Calculated properties

| Crystal | Case | Method | Remark | Result |
|---|---|---|---|---|
| S at the coincidence interface of Mo(110) with N-terminated WC-type TaN(0001) | substituting on the most open Mo site, one solute atom per 1.05 nm², matched at 15:14 surface cells, rotated by 0.4°, TaN strained by 1.4% and -0.7% | DFT-r2SCAN | not checked against measurements; an idealized interface, with no sites tried inside the TaN | solute segregation energy, referenced to a substitutional site in bulk Mo (negative values favour segregation) -0.65 eV |
| Ga impurity in the Σ5 (001) twist GB of bcc Mo | 0.99 nm² per solute atom | DFT-r2SCAN | this method missed its lab check | min E_seg vs. substitutional solute in bulk Mo (E_seg < 0: segregation favored) -0.61 eV |
| La at the Mo(110)/α-Al2O3(0001) coincidence interface with Al-terminated α-Al2O3 | solute on an Mo site 0.4 Å from the interface, one per 0.77 nm², 11:4 cell match, 7.1° rotation, Al2O3 strain 2.4% and -3.9% | DFT-r2SCAN | not checked against measurements; an idealized interface, with no sites tried inside the Al2O3; the cell's two interfaces act on each other across the thin layer; a lower, rearranged form isn't counted; the solute relaxes over 1 Å off that site | solute segregation energy, referenced to a substitutional site in bulk Mo (negative values favour segregation) -2.60 eV |
| interfacial V at coincident Mo(001)/TiN(001) | one solute per 0.79 nm² of interface, lattice-matched at 8:9 surface cells with a 45° twist, mismatch strain of -0.7% and -0.7% taken up by TiN | DFT-r2SCAN | not checked against measurements; an idealized interface, with no sites tried inside the TiN | min E_seg vs. substitutional solute in bulk Mo (E_seg < 0: segregation favored) -0.21 eV |